First-principles data

When acac loss from adsorbed Rh(C2H4)2(acac), giving Rh(C2H4)2* + acac*, on Rh(211) (acac: acetylacetonate) is calculated with rev-vdW-DF2, the Rh-O distance in the transition state (breaking bond) is 2.71 Å, the magnitude of the transition state's imaginary frequency (rigid slab) is 32 cm-1, the net Bader charge on the adsorbate in the transition state is -0.38 e and the zero-point correction to the forward barrier is -0.05 eV.